Ta7NbAu4 (I4mm) | PBEsol | atomic volume: 17.3 Å³/atom
orthorhombic Au3In4Sb2 (Immm) | PET-OMat-S (machine-learned potential) | enthalpy of formation: -0.16 eV atom⁻¹